HISS run on oxygen vacancy near the interface between a HfO2/SiO2 stack and Si0.75Ge0.25(001) strained to the silicon lattice, 0.3 Å into the Si0.75Ge0.25 from interface 1, the upper (001) face of Si0.75Ge0.25 against SiO2, total charge 0, reaction: among the atoms of Si-Si + HCl, a step that breaks Si-Si and O-H and forms Si-H and Si-H (remark: one path at one site in one model; a more direct path may be much lower; not checked against measurements) finished: energy of the transition state relative to the neutral site alone and HCl in the gas = 1.15 eV
RPBE run on regular silicon-silicon bond near the interface of Si4O5N2 on Si(001), 1.0 Å into the Si from interface 1, total charge 0, reaction: among the atoms of Si-Si + HCl, a step that breaks Si-Si and Cl-H and forms Si-H, Si-Cl and Si-H (remark: one path at one site in one model; a more direct path may be much lower; not checked against measurements) finished: energy of the transition state relative to the neutral site alone and HCl in the gas = 1.70 eV